HSE06 on r²SCAN geometries run on amorphous In-Zn mixed oxide with a molar In-to-Zn ratio of 5:1, In atom (bonded to 6 O at 2.13 to 2.31 Å), quenched sample no. 1, free of defects (remark: such values missed their lab check, which had only other elements; a learned potential made the glass) finished: quadrupole coupling C_Q of ¹¹⁵In = -27 MHz
ωB97X-D3(BJ) run on gaseous WF4, name: tungsten tetrafluoride finished: Hirshfeld charge on the W atom = 0.69 e, Hirshfeld charge on each F atom = -0.17 e
optB88-vdW//rev-vdW-DF2 run on the reaction TaCl5* → TaCl4* + Cl* on N-terminated ε-TaN(10-11) (remark: the same calculation in rev-vdW-DF2 missed its lab check; it probably has a faster way to split) finished: activation barrier from the adsorbed reactant = 0.01 eV, energy of the transition state relative to the gas-phase reactant = -4.23 eV
ωB97M-V//ωB97X-D3(BJ) run on Cl-loss channel forming WCl⁻ in DEA to gaseous WCl2 (remark: not checked against measurements; a ground state's spin is unsure) finished: thermochemical threshold energy at 0 K = 2.87 eV
r²SCAN on HSE06 geometries run on alpha-quartz SiO2 [P3221], N on O's site, charge 0, spin 1/2, about C1 symmetry, nucleus: N with 2 Si at 1.70 to 1.71 Å, part of the defect and with the most spin (remark: in a test radical the isotropic part was over 25% off the all-electron value) finished: isotropic ¹⁴N hyperfine coupling a = 47.9 MHz, axial ¹⁴N hyperfine coupling b (A∥ = a + 2b) = 39.8 MHz
ωB97M-V//ωB97X-D3(BJ) run on the gas-phase protolysis MoCl5 + N2H4 → Mo(NH2NH)Cl4 + HCl (remark: this method missed its lab check on activation energies) finished: activation enthalpy at 298 K (from separated reactants, doublet path) = -36.2 kJ/mol
PBEsol ΔSCF on r²SCAN+rVV10 geometries run on clean (010) face of orthorhombic NiSi (Pnma, shortest axis b), surface Ni atom (bonded to 4 Si, and to Cl of the adsorbate; 0.1 Å above the adsorbate-free surface's top heavy atom) beside reacted Si2Cl6 (split into Cl4Si2 (on Ni and Si) and 2 × Cl (on Si)), adsorbed at a surface density of 0.89 × 10¹⁴ per cm² (remark: its lab check passed, but had no case like this; the thin slab distorts; the surface is metastable, as it has a lower form; its calibration, in a metal, may not carry over; other products may be lower) finished: core-level Ni 2p3/2 binding energy (from the Fermi level, calibrated to one measured line) = 852.80 eV
LAK on r²SCAN geometries run on amorphous In-Zn mixed oxide with a molar In-to-Zn ratio of 1:3, O atom (bonded to 2 In and 2 Zn; 2.92 Å from the defect) at an O vacancy holding two H (charge +2; as one H on metal and a hydroxyl; the missing O was bonded to 3 In and 1 Zn; nearest metals Zn at 2.1 Å, In at 2.1 Å, In at 2.2 Å, In at 2.7 Å and Zn at 2.8 Å) (remark: such values missed their lab check; a learned potential made the glass) finished: quadrupole coupling C_Q of ¹⁷O = 2.86 MHz
rev-vdW-DF2 run on SiI2OC(CH3)(CHC(CH3)(O)) adsorbed on the Si termination of PtSi(011) (unit cell with b < a < c) finished: O-Si bond length within the adsorbate = 1.64 Å, longest Si-I bond length within the adsorbate = 2.86 Å
harmonic transition-state theory on r²SCAN+rVV10//rev-vdW-DF2 run on HCOO(ads) → CO2(ads) + H(ads) on the Mo(321) surface (remark: the same calculation in rev-vdW-DF2 missed its lab check on barriers) finished: log10 of the forward rate constant in s⁻¹ (200 °C) = 6.5, log10 of the forward rate constant in s⁻¹ (300 °C) = 7.6, log10 of the forward rate constant in s⁻¹ (400 °C) = 8.3, log10 of the backward rate constant in s⁻¹ (300 °C, per site at unit coverages) = 2.1
RPBE on rescaled r²SCAN geometries run on cobalt disilicide (CoSi2) [Fm-3m], suspended (100)-oriented film, 1.77 nm in thickness,, thickness 13 atomic layers, two Si-terminated surfaces, T = 300 K, I ∥ [001] (remark: not checked against measurements) finished: ballistic conductance per width = 19.9 G₀/nm, ballistic conductance per cross-sectional area = 0.861 ×10¹⁵ S/m², ratio to the bulk's ballistic conductance per area = 1.09, ratio to the bulk's conductivity (at the same constant relaxation time) = 0.919
transition-state theory on HSE06-D3(BJ)//r²SCAN+rVV10 run on (100) silicon with a 2×1 dimer reconstruction and every dimer atom singly H-terminated, etch step (*Si)2(*SiH)SiF + HF(g) + H2O(g) → (*Si)2SiF2 + *SiH2 + H2O(g) (HF breaking the Si-Si dimer bond, with H2O as the proton's relay; biaxially strained by -2%), A_cell = 1.14 nm² (remark: r2SCAN+rVV10 missed its lab check on barriers) finished: log10 of the rate constant of crossing the barrier in s⁻¹ (from the adsorbed state, 25 °C) = -7.1, log10 of the rate constant of crossing the barrier in s⁻¹ (from the adsorbed state, 250 °C) = 0.7, log10 of the rate constant of crossing the barrier in s⁻¹ (from the adsorbed state, 600 °C) = 4.7
LAK + Boltzmann transport with a constant mean free path run on CaPd2As2 [I4/mmm], r2SCAN structure (remark: not checked against measurements) finished: transverse orbital magnetoresistance Δρ/ρ (averaged over three axes, with field times mean free path at 100 T nm) = 0.44 %, transverse orbital magnetoresistance Δρ/ρ (averaged over three axes, with field times mean free path at 1000 T nm) = 19 %, longitudinal orbital magnetoresistance Δρ/ρ (averaged over three axes, with field times mean free path at 100 T nm) = 0.20 %, longitudinal orbital magnetoresistance Δρ/ρ (averaged over three axes, with field times mean free path at 1000 T nm) = 9.8 %
DD-PBE0 on HSE06 geometries run on monoclinic hafnium dioxide, titanium at an interstitial site, charge -1, spin 1/2, about C1 symmetry, nucleus: Hf with 7 O at 2.10 to 2.30 Å and 1 Ti at 2.51 Å, 2.51 Å from the atom with the most spin (remark: hardly checked against measurements for such a metal; the orbital term is left out, and may be large; the isotropic part lacks core polarization) finished: isotropic ¹⁷⁷Hf hyperfine coupling a = -5.47 MHz, axial ¹⁷⁷Hf hyperfine coupling b (A∥ = a + 2b) = 3.26 MHz
r2SCAN run on amorphous InGaZnO4, Ga atom (bonded to 4 O; to 5 O without the defect; 3.60 Å from the defect) at interstitial H (charge -1; as a hydroxyl; nearest metals Ga at 2.4 Å, Ga at 2.6 Å, Zn at 2.9 Å, In at 2.9 Å and Zn at 3.0 Å) (remark: not checked against measurements; a learned potential made the glass; it may ionize in a larger cell; metals trap two of the electrons, and in HSE06 such forms are almost never as stable as charge +1; includes a lasting rearrangement of the glass; without the cell's charged background, about 0.2 eV higher per unit of positive charge; with the core hole its sign may differ) finished: initial-state Ga 1s binding-energy shift (relative to its element's mean in the defect-free film) = -0.13 eV, initial-state Ga 1s binding-energy shift (relative to the same atom without the defect) = 0.30 eV
RPBE//rev-vdW-DF2 run on C–N bond cleavage in chemisorbed CN, leaving C and N adatoms on Ru(10-15) (remark: not checked against measurements) finished: reaction energy (each species adsorbed separately) = -0.02 eV
r²SCAN ΔSCF on HSE06 geometries run on a-La2O3/a-HfO2 stack, O atom (bonded to 3 Hf at 2.04 to 2.10 Å; 5.9 Å into the amorphous HfO2 from the interface) in a stack (remark: atoms' shifts narrowly missed their lab check; one small model of the interface; includes this model's interface dipole) finished: core-level O 1s binding-energy shift (relative to the mean line inside the amorphous La2O3) = 1.38 eV
rev-vdW-DF2 run on the reaction Ti(CH3)Br3* + H* → TiBr3* + CH4* on Al-terminated Al3Ti(110) finished: Ti-C distance in the transition state (breaking bond) = 2.30 Å, C-H distance in the transition state (forming bond) = 1.54 Å, magnitude of the transition state's imaginary frequency (rigid slab) = 846 cm-1, net Bader charge on the adsorbate in the transition state = -1.52 e, zero-point correction to the forward barrier = -0.01 eV
r²SCAN on r²SCAN+rVV10 geometries run on bare MgO(100), C atom (in C2H3O2; bonded to 2 O and C) of reacted acetic acid (split into C2H3O2 (on Mg) and H (on O)), coverage 0.71 per nm² (remark: other products may be lower) finished: Bader charge of C (ground state) = 1.67 e
r2SCAN run on cubic boron arsenide, complex of antisite arsenic on the boron sublattice and hydrogen at an interstitial site, energetically preferred configuration in each charge state (remark: not checked against measurements) finished: lowest principal value of the elastic dipole (positive if it expands the crystal) (charge 0) = 15.2 eV, middle principal value of the elastic dipole (positive if it expands the crystal) (charge 0) = 19.4 eV, highest principal value of the elastic dipole (positive if it expands the crystal) (charge 0) = 19.4 eV
RPBE//rev-vdW-DF2 run on CCHCHC adsorbed on Al-terminated θ-CuAl2(001) (remark: the same calculation in rev-vdW-DF2 missed its lab check) finished: formation energy (against CH4(g) and H2(g)) = 6.36 eV
transition-state theory on PBE0-D3(BJ) with Lindemann falloff run on gas-phase reaction SiH3CH2CHCH2 → CH3CHCH2 + SiH2 (remark: the same calculation in ωB97M-V missed its lab check on main-group rates) finished: log10 of the rate constant in s⁻¹ (300 °C, in 100 Pa of N2) = -11.3
ωB97M-V//r²SCAN+rVV10 run on CF2 adsorbed on hydroxylated monoclinic ZrO2(-111), with 4.5 bridging OH per nm², coverage 0.75 per nm², intact (remark: not checked against measurements; at best metastable, as a reacted form is lower in r2SCAN+rVV10) finished: adsorption energy (negative if bound) = -1.61 eV
harmonic transition-state theory on RPBE//rev-vdW-DF2 run on *SiFN(CH3)2 → *SiN(CH3)2 + *F on t-MoSi2(112) (tetragonal phase, Si-terminated) (remark: the surface itself rearranges) finished: log10 of the forward rate constant in s⁻¹ (200 °C) = 5.9, log10 of the forward rate constant in s⁻¹ (300 °C) = 7.3, log10 of the forward rate constant in s⁻¹ (400 °C) = 8.3
B3LYP-D4/C-PCM with no outer waters run on [ZrCl2(H2O)6]²⁺ in aqueous solution, triangular dodecahedron, spin multiplicity 1 finished: bond length from Zr to Cl = 2.474 Å, shortest bond length from Zr to water = 2.241 Å, longest bond length from Zr to water = 2.333 Å
PBEsol on r²SCAN+rVV10 geometries run on a free-standing (100) film of 6 cation layers cut from θ (C2/m) Al2O3, indexed on a 11.8 × 2.9 × 5.6 Å cell, 2×1 cell, with 1 NH3 taken up on each face per 33 Å² cell (remark: not checked against measurements) finished: surface energy (mean of both faces, relative to the crystal and free NH3 at 0 K) = 0.3 J/m2, energy relative to the bulk α (corundum, R-3c) phase and free NH3 at 0 K = 148.7 meV per cation, energy of the crystal that it was cut from relative to the bulk α (corundum, R-3c) phase = 94.7 meV per cation, energy change from the bare film (per NH3 taken up, negative if favorable) = -0.837 eV
LDA on r²SCAN geometries run on carbon (C) [Fd-3m], γ-line for a rigid shift of 1/6[11-2] on the (111) plane, glide set, electron-doped to 2×10²⁰ e⁻/cm³ (remark: not checked against measurements) finished: unstable stacking fault energy (relaxed only along the normal) = 5597 mJ/m², fault energy after the whole slip (relaxed only along the normal) = 278 mJ/m²
rev-vdW-DF2 run on adsorbed Rh(C2H5) on Al/Rh-terminated RhAl(110) (remark: this method missed its lab check) finished: formation energy (against Rh(s), CH4(g) and H2(g)) = 1.86 eV
a collision-limit estimate on r²SCAN-D4//PBE0-D3(BJ) run on gas-phase reaction SnCl3I → SnCl3 + I (remark: not checked against measurements) finished: log10 of an upper bound on the high-pressure rate constant in s⁻¹ (200 °C) = -8.0, log10 of an upper bound on the high-pressure rate constant in s⁻¹ (300 °C) = -3.6, log10 of an upper bound on the high-pressure rate constant in s⁻¹ (400 °C) = -0.6
PBEsol run on Y2Pt [Pnma], r²SCAN meta-GGA geometry, axes labelled c, a, b from longest to shortest finished: mean Fermi velocity = 2.57 ×10⁵ m/s
r²SCAN+rVV10 run on Lu-substituted wurtzite AlN (16.7% cation-site substitution), film orientation (0001), -2% biaxial strain, Al40Lu8N48 simulation cell, one quasi-random structure (remark: this method missed its lab check) finished: optical permittivity perpendicular to c = 4.62, optical permittivity along c = 4.81
B2GP-PLYP-D3(BJ)//ωB97X-D3(BJ) run on gaseous Mo(iPrCp)H2⁻, quintet, anion of: dihydrido(isopropylcyclopentadienyl)molybdenum (remark: a ground state's spin is unsure) finished: electronic energy of the triplet relative to the quintet = 0.00 eV